Computed values

r2SCAN meta-GGA gives Na_Al in cubic AlP a closest sodium–phosphorus distance, charge state -1 of 2.58 angstrom and a distance of the Na atom from the lattice site, charge -1 of 0.23 angstrom.
r2SCAN meta-GGA predicts that Na_Ga in GaP has a closest sodium–phosphorus distance, charge state 0 of 2.58 angstrom, a distance of the Na atom from the lattice site, charge 0 of 0.43 angstrom, a closest sodium–phosphorus distance, charge state -1 of 2.53 angstrom, a distance of the Na atom from the lattice site, charge -1 of 0.36 angstrom, a closest sodium–phosphorus distance, charge state -2 of 2.50 angstrom and a distance of the Na atom from the lattice site, charge -2 of 0.06 angstrom.